DFT results

monoclinic Co₃Ni₄Ir (C2/m)
functional: r2SCAN + spin-orbit coupling
m_orb(Ir) for M ∥ [203]: 0.049 μB
Ir orbital moment for magnetization along [−0.04 0 1]: 0.085 μB

cubic Ba₁₂Au₆Sn (Im-3)
functional: DFT (r2SCAN)
Ba-site field-gradient asymmetry parameter: 0.93
V_zz(Au): 22.8 ×10²¹ V/m²
Au-site field-gradient asymmetry parameter: 0.90

monoclinic Sr₆PdN (C2/m)
functional: r2SCAN+rVV10
magnetization M: 0.00 μ_B/atom

monoclinic YTiIrO₆ (C2/c)
functional: r2SCAN shifted to the HSE06 gap
refractive index n (λ = 589 nm): 1.75